DFT results

r²SCAN+rVV10 run on C15H8ClFO2 (P-1) finished: nearest neighbours (C–H) = 1.08 Å, nearest neighbours (C–O) = 1.21 Å, nearest neighbours (C–C) = 1.34 Å, nearest neighbours (C–F) = 1.34 Å, nearest neighbours (C–Cl) = 1.73 Å
r2SCAN meta-GGA run on Cu10MgY (Pmmm) finished: nearest neighbours (Cu–Cu) = 2.42 Å, nearest neighbours (Mg–Cu) = 2.73 Å, nearest neighbours (Y–Cu) = 2.89 Å